First-principles data

DFT-PBE gives the (100) surface of tetragonal YSc2InN4 (yttrium scandium indium nitride) (I-4m2) (film thickness 4.6 Å) an electron affinity of 2.22 eV. r2SCAN+D4 predicts that the (11-20) surface of wurtzite LiCl (film thickness 7.9 Å) has an electron affinity of 1.30 eV. DFT-r2SCAN predicts that the (100) surface of orthorhombic Al2Ga3AsSb4 (Imm2) (film thickness 6.4 Å) has an electron affinity of 4.72 eV. HSE03 predicts that the (010) surface of orthorhombic In3PAsSb (Imm2) (film thickness 4.4 Å) has an electron affinity of 3.53 eV. DFT (LDA) gives the (110) surface of B3 AlAs (film thickness 10.1 Å) an electron affinity of 4.76 eV. Measurements on AlAs (F-43m) find an electron affinity of 3.5 eV (300 K). DFT-PBEsol gives a sheet of Bi2Br5Cl (remark: doubtful) an electron affinity of 4.25 eV. r2SCANh predicts that the (11-20) surface of rhombohedral ZnGeN2 (R3m) (film thickness 9.7 Å) has an electron affinity of 4.78 eV. DFT-r2SCAN gives the (11-20) surface of rhombohedral LuRbOS (R3m) (film thickness 7.4 Å) an electron affinity of 1.52 eV.